Simulation summary

Task: estimate the PET-OMAD-S (machine-learned potential) result for tetragonal Ti2Ta5 (No. 139) (biaxially strained by -3.6% in the (100) plane, cell otherwise fixed).
Answer: strain energy E_s 47.87 meV per atom and mean biaxial stress (tension positive) -13.45 GPa

Q: What does MACE-MPA-0 (machine-learned potential) give for orthorhombic Sn5Pb2Si3 (No. 44) (+1% isotropic strain within the (001) plane) (remark: doubtful: it relaxed to a cell whose proportions differ from the given one's by over 8%)?
A: The strain energy E_s is 0.414 meV per atom and the mean biaxial stress (tension positive) is 0.206 GPa.

Task: estimate the N12 result for orthorhombic In3GaAs2Sb2 (No. 38) (+2% isotropic strain within the (010) plane).
Answer: strain energy E_s 6.670 meV per atom and mean biaxial stress (tension positive) 1.799 GPa

Q: What does PET-OMat-S (machine-learned potential) give for tetragonal Sc4CoAg3 (No. 123) (+3.6% strain along [001], no Poisson relaxation)?
A: The strain energy E_s is 7.881 meV per atom and the axial stress under uniaxial loading (tensile positive) is 3.480 GPa.

Q: What does PET-OMat-S (machine-learned potential) give for hexagonal ScAuAl (No. 190) (+0.8% isotropic strain within the (10-10) plane)?
A: The strain energy E_s is 1.258 meV per atom and the mean biaxial stress (tension positive) is 1.263 GPa.

Task: estimate the SevenNet-l3i5 (machine-learned potential) result for hexagonal CsRbLa2O4 (No. 187) (-3% strain along [1-100], no Poisson relaxation).
Answer: strain energy E_s 8.339 meV per atom and axial stress under uniaxial loading (tensile positive) -4.350 GPa

Q: What does MACE-MPA-0 (machine-learned potential) give for cubic Mn3Ga (Fm-3m) (+3% biaxial strain in the (111) plane, other dimensions held)?
A: The strain energy E_s is 22.41 meV per atom and the mean biaxial stress (tension positive) is 8.987 GPa.

Task: estimate the PET-OMat-S (machine-learned potential) result for HfFe5 (F-43m) (+2% biaxial strain in the (001) plane, other dimensions held).
Answer: strain energy E_s 11.59 meV per atom and mean biaxial stress (tension positive) 7.035 GPa

Task: estimate the CHGNet 0.3.0 (machine-learned potential) result for orthorhombic Pb2Mg6Se4Te3S (No. 42) (biaxially strained by -3% in the (001) plane, cell otherwise fixed).
Answer: strain energy E_s 12.25 meV per atom and mean biaxial stress (tension positive) -2.039 GPa

Q: What does MACE-MPA-0 (machine-learned potential) give for triclinic HfTi3CN2 (No. 1) (under uniaxial strain of -1.6% in the [100] direction)?
A: The strain energy E_s is 2.524 meV per atom and the axial stress under uniaxial loading (tensile positive) is -4.310 GPa.

Q: What does DFT (PBEsol) give for tetragonal CsNaBr2 (No. 129) (+0.75% isotropic strain within the (001) plane)?
A: The strain energy E_s is 0.388 meV per atom and the mean biaxial stress (tension positive) is 0.239 GPa.

Task: estimate the MACE-MPA-0 (machine-learned potential) result for BaCaTi2O6 (Pmm2) (-1.2% biaxial strain in the (100) plane).
Answer: strain energy E_s 2.136 meV per atom and mean biaxial stress (tension positive) -2.361 GPa